Simulation summary

Crystal; Symmetry; Functional; Interband contribution to ε_2 at 3 eV; Interband contribution to ε_2 at 5 eV
V₂LiO₄; R3̄m, rhombohedral; r2SCAN+U; 0.15; 3.5